According to r²SCAN, Sc$_2$O$_2$S (P-3m1, No. 164) has a net spin moment of 0.00 μB per atom. According to r2SCAN with the gap of HSE06, with independent particles, Li₂SrTiSe₄ (lithium strontium titanium selenide) (I4̄2m, #121) has an imaginary refractive index k of the film at 532 nm of 0.00 and a n (film, λ = 532 nm) of 2.72.